Within strained cells' levels (r2SCAN, without spin-orbit coupling), Cu2InBSe4 in No. 82 is found to have a hole deformation potential Ξh of 1.6 eV.